Crystal, Symmetry, Method, Estimated energy separation from the Ce³⁺ 5d state to the conduction band minimum [eV]
Rb3GdMgHfO6, "P-6c2, hexagonal", "PBEsol, at the ground state's structure", 0.55